DFT results

* HfCoGe (210) surface in Pnma, No. 62: r2SCAN meta-GGA workfunction 4.36 eV
* CdBi2 (100) surface in Pnnm, No. 58: r2SCAN+rVV10 workfunction 4.15 eV
* Sc5Te2 (001) surface in Cmcm, No. 63: r2SCAN meta-GGA workfunction 3.26 eV
* Pd16B3 (310) surface in C2/c, No. 15: r2SCAN meta-GGA workfunction 4.72 eV
* CsWN2 in Fd-3m, (331) surface: r2SCAN meta-GGA workfunction 1.90 eV
* Pt2Au (10-10) surface in P-3m1, No. 164: RPBE workfunction 5.36 eV
* YCoSi2 (110) surface in Cmcm, No. 63, NM calculation: r2SCAN meta-GGA workfunction 3.26 eV
* Pt2Ge (001) surface in I4/mmm, No. 139: r2SCAN meta-GGA workfunction 5.09 eV
* Cr2B (101) surface in I4/mcm, No. 140, NM calculation: r2SCAN meta-GGA workfunction 4.25 eV [expt.: Cr2B (phase not stated): work function = 2.58 eV (298 K)]
* Co2Ge (210) surface in Pnma, No. 62: RPBE workfunction 4.53 eV
* Nb4Ru (10-17) surface in R-3m, No. 166: r2SCAN meta-GGA workfunction 3.77 eV
* ScIrGe in Pnma, (201) surface: r2SCAN meta-GGA workfunction 3.95 eV
* Zr3Te2 (001) surface in I4/mmm, No. 139: r2SCAN meta-GGA workfunction 4.17 eV
* Ti2MoGe6 (001) surface in C222, No. 21: r2SCAN meta-GGA workfunction 4.00 eV
* Hf2Pd2Au (010) surface in Cmcm, No. 63: DFT-LDA workfunction 4.57 eV
* Sc4Ni3Ru in P4/mmm, (103) surface, no spin: r2SCAN meta-GGA workfunction 3.51 eV
* Pd8Au3 (51-1) surface in C2/m, No. 12: r2SCAN meta-GGA workfunction 5.28 eV
* BiNi2Te2 (0001) surface in P63/mmc, No. 194, NM calculation: optB86b-vdW workfunction 4.88 eV
* Lu2Ni2Al (001) surface in Immm, No. 71, NM calculation: r2SCAN+rVV10 workfunction 2.63 eV
* Zr4NbTe4 (210) surface in I4/m, No. 87: r2SCAN meta-GGA workfunction 3.46 eV
* Hf2Zn in I4/mmm, (103) surface: r2SCAN meta-GGA workfunction 4.36 eV
* NbNi2 (331) surface in Fd-3m, No. 227: r2SCAN meta-GGA workfunction 4.21 eV
* Dy2Ta3Ge4 (001) surface in Pnma, No. 62: r2SCAN meta-GGA workfunction 3.94 eV
* NbSeS (0001) surface in P-3m1, No. 164, alternative slab cut: r2SCAN+rVV10 workfunction 5.92 eV